We ran r²SCAN+rVV10 on CsAsF6 in R-3 and found that its theoretical density is 4.16 g/cm³, its E$_{compound}$ − E$_{competing}$ phases is -294 meV atom⁻¹ and its atomization energy per atom is 3.85 eV per atom.
When zirconium nitride fluoride in P2$_1$/c is calculated with HSE06, the computed E$_g$ (direct) is 3.75 eV.